{"compound": "Rb₂PoBr₆", "space_group": "Fm3̄m", "system": "compare: elements", "method": "GGA-PBE", "DFT-PBE energy gap Eg [eV]": 2.59}
{"compound": "Ti2O3F2", "space_group": "Cmmm", "system": "compare: mixture", "method": "GGA-PBE", "DFT-PBE energy gap Eg [eV]": 2.61}
{"compound": "NaTiO₄B", "space_group": "P6̄c2", "system": "compare: mixture", "method": "GGA-PBE", "DFT-PBE energy gap Eg [eV]": 2.93}
{"compound": "Mo2Te3Se", "space_group": "R3m", "system": "compare: mixture", "method": "GGA-PBE", "DFT-PBE energy gap Eg [eV]": 1.04}